Computed values

K2TiRuC6 (Fm-3m) by r2SCAN+D3(BJ)-ATM -> formation energy from the elements 1.52 eV/atom
Ga2BP3 (Cmc2_1) by HISS -> calculated E_gap 2.19 eV
P2SSe2 (C2/m), at the lattice parameters of As2SSe2 by LDA -> calculated E_gap 0.00 eV
Nb2CrMn (Fm-3m), uniaxial [001] strain of -1% by HISS -> lowest Γ-point phonon frequency excluding acoustic modes (imaginary reported as negative) 242.9 cm-1